Simulation summary

PBE predicts that the (1 0 0) facet of AgAs2CoSr in P4/nmm, #129 (6.5 Å film) has a mean density of states in a window of roughly ±0.2 eV centred on E_F of 0.599 states/eV per atom.
PBEsol predicts that the (0001) surface of Mg3Au in P63/mmc (12.8 Å film) has a mean density of states in a window of roughly ±0.2 eV centred on E_F of 0.343 states/eV per atom.
r2SCAN gives the (110) surface of PtAgCu2 in Pmm2 (8.8 Å film) (remark: doubtful) a mean density of states in a window of roughly ±0.2 eV centred on E_F of 0.383 states/eV per atom.
LDA gives Ge2Hf3 in P4/mbm, #127 a mean density of states in a window of roughly ±0.2 eV centred on E_F of 0.702 states/eV per atom.